DFT results

Calculations on CsRb2KS2 [P-4m2] with DFT (r2SCAN) yield a density of 2.858 g/cm³, an average nearest-neighbour interatomic distance of 3.355 Å, an a-axis lattice constant of 5.510 Å, a lattice parameter c of 7.790 Å, a mean bond length at the Rb site for 4-fold coordination of 3.375 Å and a mean bond length at the Cs site for 4-fold coordination of 3.437 Å.
Calculations on Li2TlAsTe4 [I-42m] with hybrid DFT (HSE06) yield an E_f of -0.46 eV/atom.
Calculations on Ba3As3P3N8O6 [P1] with DFT (r2SCAN) yield a V/N of 14.0 Å³/atom.
Calculations on TaNb2N [Cmmm] (on the lattice of TaCr2N) with DFT (r2SCAN) yield an average nearest-neighbour interatomic distance of 2.033 Å and an avg. NN distance at the Nb site (2 neighbors) of 1.995 Å.
With SG4, we obtain for Zn2Sn2As3Sb [C2] (ε_biax = -0.8% in the (001) plane) a strain-induced change in total energy of 1.081 meV atom⁻¹ and a mean in-plane stress σ∥ (positive = tensile) of -0.771 GPa.
With PET-MAD-S 1.6 (machine-learned potential), we obtain for Ba3SrGa4Si4 [P-6m2] a lowest q = 0 optical phonon frequency ν_opt (minus sign if imaginary) of -44.09 1/cm.
With M06-SX, we obtain for YSc2AlN4 [R-3m] (-0.8% biaxial strain in the (10-10) plane) a calculated electronic band gap of 1.38 eV.
With GW (G0W0@r²SCAN), we obtain for ZnHfN2 [P3m1] (at a pressure of 15 GPa) a calculated direct band gap of 4.011 eV.
With DFT-PBEsol, we obtain for RuPdZnGa [F-43m] a density of states N(E) averaged over approximately EF ± 0.2 eV of 0.342 states/eV per atom, a mean carrier speed at the Fermi energy of 6.292 10⁵ m/s, a Voigt–Reuss–Hill shear modulus of 86.35 GPa, an isotropic Young's modulus in the Voigt–Reuss–Hill (VRH) scheme of 226.2 GPa, an elastic stiffness c11 of 283.6 GPa and an elastic stiffness c12 of 155.9 GPa.
With DFT-PBEsol, we obtain for In5Al2As5Sb2 [R3m] an elastic stiffness c44 of 23.14 GPa, an isotropic Poisson ratio (VRH) of 0.295, an empirically estimated Vickers hardness of 3.901 GPa, a polycrystalline P-wave velocity of 4.131 km/s, a polycrystalline shear wave velocity of 2.227 km/s and a θD from elastic constants of 242.7 K.
Calculations on TiTa2NbC4 [P4/mmm] with HSEsol (remark: doubtful) yield a density of states N(E) averaged over approximately EF ± 0.2 eV of 0.272 states/eV per atom.
With HSEsol, we obtain for Mn2Co4In5Ga [I4/mmm] a density of states N(E) averaged over approximately EF ± 0.4 eV of 0.407 states/eV per atom, a spin polarization around the Fermi energy of -43.32 % and a largest atomic spin magnetic moment of 4.343 μB.
With DFT-PBEsol, we obtain for SiGe [P-6m2] (shear strain of +1.2% between the [0001] and [11-20] directions) a strain-induced change in total energy of 0.451 meV atom⁻¹ and a shear stress τ of 0.557 GPa.
With DFT (r2SCAN), we obtain for In2Al3N5 [I-4m2] a lowest q = 0 optical phonon frequency ν_opt (minus sign if imaginary) of 89.56 1/cm.
Calculations on MnPt4 [I4/m] with hybrid DFT (HSE06) (remark: not the ground state) yield a calculated electronic band gap of 0.00 eV.
Calculations on MgZn4SSe4 [I-4m2] with hybrid DFT (HSE06) yield a lowest q = 0 optical phonon frequency ν_opt (minus sign if imaginary) of 50.09 1/cm.